First-principles data

Crystal; Space group; Functional; F_vib(50 K) [meV/atom]; F_vib(100 K) [meV/atom]; F_vib(200 K) [meV/atom]; F_vib(298 K) [meV/atom]; F_vib(600 K) [meV/atom]; F_vib(1000 K) [meV/atom]
CsZn4(BO3)3; P2/c; r2SCAN; 87; 85; 74; 56; -31; -197
Co7Ir; Fm-3m; r2SCAN; 36; 33; 19; -6; -125; -342
pseudolyonsite (Cu3V2O8); -; r2SCAN; 70; 69; 60; 43; -43; -211
BaZn(SeO3)2; P21/c; r2SCAN; 60; 57; 42; 18; -89; -287
BaCdPF; P4/nmm; r2SCAN; 29; 24; 3; -30; -171; -419
Pb8Zn(BO3)6; R-3; r2SCAN; 78; 74; 60; 38; -64; -251
Ti5TaC6; C2/m; r2SCAN; 81; 81; 76; 65; -2; -143
Sr2MnGe2O7; P-421m; r2SCAN+U; 62; 60; 47; 26; -75; -263
RbAgTe; P63/mmc; r2SCAN+rVV10; 13; 4; -31; -77; -265; -574
ScInO3; P63/mmc; r2SCAN; 64; 63; 54; 38; -48; -218
Tb7CoI12; R-3; r2SCAN+rVV10; 16; 7; -26; -70; -251; -551
(H3O)LiSO4; Pna21; r2SCAN; 155; 154; 148; 136; 76; -46
AgCu3F6; C2/m; r2SCAN; 38; 35; 17; -10; -136; -361
MnSbO4; Cmmm; r2SCAN+U; 74; 73; 66; 53; -23; -179
EuCuTeO6; P-31c; r2SCAN; 68; 66; 57; 41; -44; -212
Pr2ZrS5; Pnma; r2SCAN; 36; 34; 18; -8; -131; -352
BaGaF5; P212121; r2SCAN; 48; 45; 31; 8; -101; -305
Er2O2S; P-3m1; r2SCAN; 52; 50; 38; 17; -85; -278
Rb2Na4Co2O5; P42/mnm; r2SCAN+U; 42; 38; 21; -6; -130; -352
RbGaSbH; P3m1; r2SCAN+rVV10; 63; 57; 35; 4; -128; -357
MgZnO2; I-42d; r2SCAN; 67; 66; 58; 43; -40; -205
CaCuSi4O10; P4/ncc; r2SCAN; 93; 91; 84; 70; -2; -150
BaZn2Sn2O7; I4/mmm; r2SCAN; 56; 54; 43; 23; -76; -264
Na2UTe2O10; C2/m; r2SCAN; 66; 64; 53; 35; -58; -236